Calculated properties

| Formula | Space group | System | experimental value | Method | Remark | Result |
|---|---|---|---|---|---|---|
| tetragonal molybdenum digermanide | - | +3% uniaxial strain along [100] | unstrained MoGe2 (β, I4/mmm): a = 3.313, c = 8.195 Å (X-ray diffraction); unstrained MoGe2 (β, MoSi2 type, I4/mmm): density = 8.91 g/cm³ (X-ray) | r2SCAN | - | lattice parameter c 8.156 Å; crystallographic density D_x 8.718 g/cm3; avg. NN distance r_NN 2.663 Å; shortest Mo–neighbor distance in the first coordination shell 2.716 Å; longest Mo bond length in the first coordination shell 2.759 Å; mean transverse normal strain -0.600 % |
| V2PtPdGa2 | P-6m2 | - | - | SevenNet-l3i5 (machine-learned potential) | not the ground state | frequency of the lowest Γ-point optical mode (negative values denote imaginary frequencies) 52.26 cm⁻¹ |
| FePtSi | No. 194 | - | - | PBEsol | - | mean density of states in a window of roughly ±0.2 eV centred on E_F 0.878 states/eV per atom; DOS spin polarization near E_F -61.24 %; largest local magnetic moment (spin contribution) 2.407 Bohr magnetons |
| BaSrCaFeSe6 | No. 131 | - | - | HISS | - | largest local magnetic moment (spin contribution) 2.526 Bohr magnetons |